Calculated properties

Calculations on an interstitial platinum atom in zinc blende GaAs (F-43m, #216) (charge +1, spin 1/2, about C1 symmetry, nucleus: As with 4 Ga at 2.46 to 2.54 Å and 1 Pt at 2.62 Å, 4.28 Å from the atom with the most spin) with PBEsol on HSE06 geometries (remark: the isotropic part lacks core polarization; in a test radical the isotropic part was over 25% off the all-electron value) yield an isotropic hyperfine coupling to arsenic-75 of -0.11 MHz and a ⁷⁵As anisotropic HFCC (A∥ − A_iso)/2 of 16.3 MHz.